Simulation summary

Q: What does mBEEF give for BaAgAuF12 in Pmm2?
A: The calculated bandgap is 1.31 eV.

Task: estimate the DFT-HSE06 result for Hf4CoZn in P4/mmm.
Answer: density of electronic states g(E) within roughly 0.4 eV on either side of the Fermi level 0.485 states/eV per atom, DOS spin polarization near E_F -10.42 % and highest spin magnetic moment among all atomic sites 1.721 Bohr magnetons

Task: estimate the PBEsol+U+SOC result for NdCo2As2 in I4/mmm.
Answer: calculated bandgap 0.00 eV

Q: What does DFT-HSE06 give for VCoSi in P-62m?
A: The density of electronic states g(E) within roughly 0.4 eV on either side of the Fermi level is 0.226 states/eV per atom, the DOS spin polarization near E_F is 27.17 % and the highest spin magnetic moment among all atomic sites is 1.400 Bohr magnetons.

Q: What does DFT-HSE06 give for Np2Se5 in P42/nmc?
A: The highest spin magnetic moment among all atomic sites is 3.573 Bohr magnetons.

Q: What does DFT-HSE06 give for Ca2PtGe2 in C2/m?
A: The density of electronic states g(E) within roughly 0.4 eV on either side of the Fermi level is 0.318 states/eV per atom.

Task: estimate the DFT-PBEsol result for LaIr2GaGe (100) in P4/nmm (film thickness 10.5 Å).
Answer: work function 3.87 eV

Q: What does DFT-PBEsol give for Ta3V2C5 in C2/m?
A: The Debye temperature from elastic wave velocities is 662.3 K.

Task: estimate the optB88-vdW result for a neutral Mg-on-Ba antisite in BaMgSi in Pnma (24-atom cell, from the pure elements) (remark: doubtful: it includes the strain energy of another functional's geometry).
Answer: formation energy E_f 1.33 eV

Q: What does DFT-r2SCAN give for the (010) surface of Mg3Ga2Al in Ibam (7.1 Å film)?
A: The density of electronic states g(E) within roughly 0.2 eV on either side of the Fermi level is 0.398 states/eV per atom.

Task: estimate the HSE06+D3(BJ) result for 2H-WSe2 in P63/mmc.
Answer: calculated max. energy gap near E_F 1.220 eV and calculated highest occupied to lowest unoccupied eigenvalue gap 1.220 eV
When it is measured, the band gap is 1.2 eV (2H, bulk, indirect).

Task: estimate the r2SCAN+D3(BJ) result for Nb2O5 in Pmmn.
Answer: hole conductivity effective mass (directional harmonic mean) 2.133 m₀

Task: estimate the DFT-HSE06 result for a neutral potassium vacancy defect (3-fold site) in K7NbAs4 in Pmn2_1 (24-atom host supercell, chemical potentials taken from the elemental phases) (remark: doubtful: it includes the strain energy of another functional's geometry).
Answer: formation energy E_f 1.22 eV

Q: What does DD-PBE0 give for Al2SnTe in I-42d?
A: The calculated bandgap is 1.42 eV.

Q: What does DFT-PBEsol give for iron-site aluminum (site 2 of 6) in MnFe9CoPt in P4mm (1 in every 18 substituted)?
A: The substitution energy is -0.60 eV.

Q: What does optB88-vdW give for Ag2SnTiTe4 in Fmm2?
A: The calculated bandgap is 0.21 eV.